## Hf3TiS8 (P-4m2)
PBE results
harmonic mean of the directional hole effective masses: 0.301 m_0

## Cs2CuScCl6 (P-3m1, #164), under biaxial strain of -1.5% in the (11-20) plane, other dimensions fixed
PBEsol results
remark: doubtful
harmonic mean of the directional hole effective masses: 5.089 m_0